Computed values

| Crystal | Space group | Theory | Bulk modulus B0 [GPa] |
|---|---|---|---|
| YNaRb₂Cl₆ | Fm3̄m | SevenNet-0 (machine-learned potential) | 19 |
| AgLaSrSTe₂ | Cmcm | PET-MAD-S 1.6+D3(BJ) (machine-learned potential) | 46 |
| Ti4VGe3 | I4/mcm | PBEsol | 155 |
| AlGa₅P₄As₂ | Cm | PET-OMat-S (machine-learned potential) | 71 |